First-principles data

* 4H-carborundum, Be incorporated on the C sublattice, 4H, charge +1, spin 3/2, on the quasi-cubic C site, C3v symmetry: hybrid DFT (HSE06) (remark: such values missed their lab check; this charge is never the stable one; not corrected for spin contamination; values under 150 MHz may be the supercell's) D_SS -111 MHz, magnitude of the zero-field splitting parameter E (spin-spin contribution only) 0.00 MHz
* reaction H2O2* → 2 OH* on Rh(111) precovered with 2.5 Me-amd per nm², 1.57 nm² cell, Me-amd: N,N'-dimethylacetamidinate: RPBE//rev-vdW-DF2 E_a from the adsorbed reactant 0.24 eV, activation energy of the reverse reaction from the separately adsorbed products 2.56 eV
* gas-phase dissociative ionization e⁻ + CrO2(OH)(OiPr) → CrO(OH)(OiPr) + O⁺ + 2 e⁻: ωB97M-V//ωB97X-D3(BJ) (remark: not checked against measurements; the double hybrid and the other functionals disagree) thermochemical threshold at 0 K 17.72 eV
* alpha-quartz GeO2 in P3121, Y on Ge's site next to a vacancy of O, in its lowest form at each charge: DD-r2SCAN (remark: not checked against measurements) lowest eigenvalue of the elastic dipole tensor in charge state +1, with the Fermi level at the VBM (positive for lattice expansion) -2.3 eV, elastic dipole P_mid (intermediate eigenvalue, positive for outward expansion of the crystal), charge +1, E_F = VBM -1.1 eV, highest elastic dipole principal value for the defect with charge +1, Fermi level at the top of the valence band (expansion positive) 3.2 eV
* wurtzite GaN in P63mc, interstitial Pt, charge +3, spin 1/2, about C1 symmetry, nucleus: Pt with 6 N at 2.05 to 2.40 Å and 4 Ga at 2.40 to 2.71 Å, part of the defect and with the most spin: PBEsol on HSE06 geometries (remark: transition-metal guests' couplings missed their lab check; this charge is never the stable one; much of the isotropic part may be the PAW potential's error; the orbital term is left out, and may be large) isotropic ¹⁹⁵Pt hyperfine coupling constant A_iso 363 MHz
* one Cl atom on free-standing monolayer h-BN with a four-atom hole (one B and its three neighbours): rev-vdW-DF2 on r2SCAN+rVV10 geometries (remark: r2SCAN+rVV10 missed the one such barrier measured; bonds of the sheet break open; only between two bound sites, not for getting free; leaving the opening costs more; partly strain, at r2SCAN+rVV10's lattice constant) ΔE‡ for passage through the sheet (from the landing site) 0.83 eV
* bulk ZnF2 in P42/mnm, etch reaction ZnF2(s) + PEt3(g) → ZnF2(PEt3)(g): r2SCAN+rVV10 overall reaction energy per atom removed 1.58 eV
* glassy GeS₂, one HF molecule, at one cell's lowest site, centred 3.04 Å from the nearest atom of the undisturbed glass, closest contacts H to S 2.14 Å and H to Ge 3.05 Å: r2SCAN+rVV10 (remark: not checked against measurements; a learned potential made the glass) solution energy (relative to the free gas, negative if bound) -0.46 eV, solution-energy zero-point correction ΔE_ZPE 0.05 eV
* cleavage of Si-C in Si(OH)₃-C₂H₅(aq) under acid hydrolysis by H₃O⁺, cluster model of an as-deposited or plasma-exposed low-k dielectric film, dissociative mechanism, 3 additional explicit waters, etchant concentration 1 mol/L: ωB97M-V/SMD//B3LYP-D4 (remark: this method missed its lab check; probably too high, as the hydronium must stay beside the bond) contribution of the gas-phase electronic energy to Δ‡G at T = 25 °C 59.4 kJ mol⁻¹, continuum solvation term of the activation Gibbs energy ΔG‡ at 25 °C 52.4 kJ mol⁻¹, zero-point energy contribution to the Gibbs free energy of activation at 25 °C 2.2 kJ mol⁻¹, thermal contribution to the activation enthalpy (excluding zero-point energy) at 25 °C -4.4 kJ mol⁻¹, contribution of the entropy of activation to ΔG‡ at 25 °C (−TΔS‡) 61.5 kJ mol⁻¹
* α-cristobalite SiO2(101) with 4.9 single silanols per nm², band of the O-H stretch of hydrogen-bonded OH bonded to Si (one mode per cell) at the reacting site before the step O-Hf(OMe)3* → O-HfH(OMe)2* + H2C=O (earlier: Hf(OMe)4 monomer binds at O-H and loses OMe as MeOH), 1.6 nm² cell: rev-vdW-DF2 (remark: not checked against measurements) infrared intensity per cell for polarization perpendicular to the surface 250 km/mol
* fluorinated monoclinic HfO2(-111), with 18.3 F per nm², C atom (bonded to O and Co; C-O 1.14 Å, C-Co 1.80 Å; one of 5 alike) of intact adsorbed dicobalt hexacarbonyl tert-butylacetylene, coverage 0.76 per nm²: r2SCAN ΔSCF on r2SCAN+rVV10 geometries (remark: not checked against measurements; the surface is metastable, as it has a lower form; a bond of the surface opens; less sure, as electrons probably drifted into a level that the hole pulls down) core-level C 1s binding-energy shift (relative to C bonded to O and Co in gaseous CCTBA, a mean over 5 such atoms) -0.04 eV, final-state (screening) part of the C 1s shift (relative to C bonded to O and Co in gaseous CCTBA, a mean over 5 such atoms) -0.74 eV
* [Rh(H₂O)₆]³⁺ + C₂H₃N₃ ⇌ [Rh(C₂H₃N₃)(H₂O)₅]³⁺ + H₂O in water, ligand, in any protonation state: 1,2,4-triazole: DLPNO-CCSD(T)/CBS//B3LYP-D4 plus ωB97M-V/SMD solvation with no outer waters (remark: the same calculation in ωB97M-V/SMD missed its lab check; the method's mean absolute error on like measurements is 9.5 log units) log K for binding at 25 °C 11.4
* wurtzite zinc monoxide in P6₃mc, N incorporated on the O sublattice paired with interstitial H, μ_tot(q = +1) = 1 μB, μ_tot(q = 0) = 0 μB, q = +1 in a metastable atomic configuration: HISS (remark: such values missed their lab check) vertical transition energy for radiative electron capture, initial charge state +1 1.14 eV, vertical excitation energy from the VBM to the defect level, initial charge state +1 2.32 eV
* InGaZnO4 in P2/m, Zn on Ga's site next to a vacancy of Ga, with its cations ordered, net spin 4 μB at charge +2 and 3 μB at charge +1: hybrid DFT (HSE06) (remark: the same atoms are lower as another defect; such values missed their lab check) effective phonon energy ħΩ in charge state +2, along the +2/+1 configuration coordinate 24 meV, reorganization energy in charge state +1, from the optimized geometry of charge state +2 0.86 eV, Huang–Rhys factor in charge state +1, starting from the geometry of charge state +2 24, effective phonon energy ħΩ in charge state +1, along the +2/+1 configuration coordinate 29 meV, PL FWHM (0 K, electron capture, initial charge +2) 0.42 eV
* BiSbTe3 in P2/m, interstitial Ag, an ordered alloy, with the pure elements as reservoirs: rev-vdW-DF2 with HSE06 band edges (remark: an unsure finite-size correction; a lower state may be missing; not checked against measurements) formation energy ΔE_f with the Fermi level at the center of the bandgap 0.47 eV, energetically most favorable charge state, Fermi level halfway between VBM and CBM 1 e
* O interstitial near the amorphous Hf₀.₅Zr₀.₅O₂/amorphous SiO₂ interface, d = 5.8 Å from interface 2 into a-Hf₀.₅Zr₀.₅O₂, bonding: 2 O (q = +2), 1 Hf + 2 Zr (q = -2): hybrid DFT (HSE06) (remark: one site in one model; a metastable level; the defect moves or rebonds away from this site; not converged with the cell's size; its depth differs with its charge; this method missed its lab check; includes rebonding) energy of the vertical -1 → -2 charge transition level measured from the valence band edge of amorphous Hf₀.₅Zr₀.₅O₂ 3.09 eV, lattice relaxation energy following the vertical -1 → -2 transition 1.86 eV, energy of the vertical -2 → -1 charge transition level measured from the valence band edge of amorphous Hf₀.₅Zr₀.₅O₂ 0.00 eV, lattice relaxation energy following the vertical -2 → -1 transition 1.23 eV, total mass-weighted displacement, -1/-2 6.9 amu^½ Å
* theta-aluminium oxide, Mg incorporated on the Al sublattice paired with Si incorporated on the Al sublattice, +1 charge state, spin-1/2, at Al sites with 4 and 6 O neighbors at average distances of 1.77 and 1.93 Å respectively, near-C1 symmetry: DD-PBE0 on HSE06 geometries (remark: HSE06, which gave the structure, may spread the hole too far) total aluminum spin population -0.01 electrons, total magnesium spin population 0.00 electrons, total oxygen spin population 1.02 electrons, total silicon spin population 0.00 electrons
* non-crystalline In-Zn oxide of metal composition In:Zn = 5:1, O atom (bonded to 3 In and 1 Zn; 3.52 Å from the defect) at interstitial H (charge -1; as H on metal; nearest metals Zn at 1.7 Å, In at 1.9 Å, In at 2.3 Å, In at 3.1 Å and In at 3.4 Å): LAK on r2SCAN geometries (remark: such values missed their lab check; a learned potential made the glass; usually not the lowest form at this charge) ¹⁷O quadrupole coupling C_Q (eQV_zz/h) 3.12 MHz
* individual Fe atom on an uncovered AlN(10-10) substrate: transition-state theory on rev-vdW-DF2 with r2SCAN+rVV10's prefactor (remark: the same calculation in r2SCAN+rVV10 missed its lab check on barriers) single-path hopping rate in the second most favorable direction at 25 °C 1.6e-08 s⁻¹, single-path hopping rate in the second most favorable direction at 100 °C 0.00022 s⁻¹, single-path hopping rate in the second most favorable direction at 250 °C 11 s⁻¹, single-path hopping rate in the second most favorable direction at 400 °C 4700 s⁻¹
* silicon (001)-2x1 passivated with hydrogen except at the sites involved, reaction C3H7* → H* + C3H6(g) (β-hydride elimination; the group's β H atom goes to the Si atom that bore the alkyl) at the two atoms of one dimer (Si-C3H7 and Si-H), cell area 2.36 nm²: r2SCAN+rVV10 (remark: its k-points omit Γ, so the gap may be too wide) slab ε_LUMO referenced to the vacuum level (after the step, any evolved gas removed) -3.40 eV
* rhombohedral LaAlO3 in R-3c, N on O's site next to a vacancy of O, in its lowest form at each charge: hybrid DFT (HSE06) (remark: rough, as the host's stress is far from linear; not checked against measurements) V_rel (q = -1, E_F = VBM) 1.4 Å3, relaxation volume in charge state -1 with the Fermi level at the conduction band minimum 2.9 Å3, dE_f/dε_∥ ((001) biaxial strain, tension positive, charge state -1, E_F = E_VBM) 0 meV/%, rate of change of the formation energy with uniaxial-stress tensile strain along [100], q = -1, Fermi energy at the valence band edge, lowest value over orientations -78 meV/%, upper limit over orientations of the formation energy vs. tensile strain slope, uniaxial stress along [100], charge -1, Fermi energy at the valence band edge 52 meV/%
* non-crystalline In–Ga–Zn oxide with [In]:[Ga]:[Zn] = 1:4:1, O atom (bonded to 1 In and 2 Ga; 2.83 Å from the defect) at an O vacancy (charge 0; the missing O was bonded to 3 Ga; nearest metals Ga at 1.4 Å, Ga at 1.7 Å, Ga at 2.4 Å, Ga at 3.5 Å and In at 3.6 Å): LAK on r2SCAN geometries (remark: such values missed their lab check; a learned potential made the glass) ¹⁷O quadrupole coupling C_Q (eQV_zz/h) 4.16 MHz
* acid hydrolysis of the Si–O bond in the SiO₂ cluster model Si(OH)₂F-OSi(OH)₃ by aqueous H₃O⁺, plus 4 explicit H2O, etchant conc. 1 M, proceeding associatively: ωB97M-V/C-PCM//B3LYP-D4 (remark: this method missed its lab check; probably too high, as the hydronium must stay beside the bond) free energy of the product complex with respect to the isolated reactants at 25 °C 47.0 kJ mol⁻¹
* diamond (carbon), Mg at a substitutional site paired with N at a substitutional site, charge 0, spin 1/2, about Cs symmetry, nucleus: C with 4 C at 1.49 to 1.56 Å and 1 Mg at 2.53 Å, 1.49 Å from the atom with the most spin, mean of 2 alike: r2SCAN on HSE06 geometries (remark: in a test radical the isotropic part was over 25% off the all-electron value) carbon-13 contact hyperfine coupling -14.8 MHz, ¹³C anisotropic hyperfine parameter b (A∥ = a + 2b) 2.30 MHz